- glassy Ga0.1Ge0.115Sb0.16S0.625: r²SCAN+D3 (remark: a learned potential made the glass) formation energy per atom (ΔEf) -0.371 eV per atom
- glassy Al0.54Y0.36Si0.1O1.55: DFT-r2SCAN (remark: a learned potential made the glass) formation energy per atom (ΔEf) -3.353 eV per atom
- glassy LaSiTaOxNy (La:Si:Ta = 50:43:7, O:N = 60:40): DFT-r2SCAN (remark: a learned potential made the glass) formation energy per atom (ΔEf) -2.542 eV per atom
- glassy Ge0.25As0.09S0.66: r²SCAN+D3 (remark: a learned potential made the glass) formation energy per atom (ΔEf) -0.225 eV per atom
- glassy Ge0.22Si0.19Te0.59: r²SCAN+D3 (remark: a learned potential made the glass) formation energy per atom (ΔEf) 0.0393 eV per atom
- glassy As–Sb–Se (20 at.% As, 20 at.% Sb and 60 at.% Se): r²SCAN+D3 (remark: a learned potential made the glass) formation energy per atom (ΔEf) -0.107 eV per atom
- glassy SiTaLaOxNy (Si:Ta:La = 45:45:10, O:N = 66:34): DFT-r2SCAN (remark: a learned potential made the glass) formation energy per atom (ΔEf) -2.288 eV per atom
- glassy Ga0.15Te0.85: r²SCAN+D3 (remark: a learned potential made the glass) formation energy per atom (ΔEf) -0.0405 eV per atom
- glassy Ga0.1Ge0.115Sb0.24Se0.196S0.349: r²SCAN+D3 (remark: a learned potential made the glass) formation energy per atom (ΔEf) -0.298 eV per atom
- glassy Al0.6Mg0.34Ti0.06O1.36: DFT-r2SCAN (remark: a learned potential made the glass) formation energy per atom (ΔEf) -3.03 eV per atom
- glassy Ge0.115Sb0.24S0.645: r²SCAN+D3 (remark: a learned potential made the glass) formation energy per atom (ΔEf) -0.227 eV per atom
- glassy Si0.7La0.3O1.85: DFT-r2SCAN (remark: a learned potential made the glass) formation energy per atom (ΔEf) -3.16 eV per atom